According to r2SCAN, Sc6RuGe2 [P-62m] has an electronic density of states at the Fermi level N(E_F) of 0.53 per eV per atom.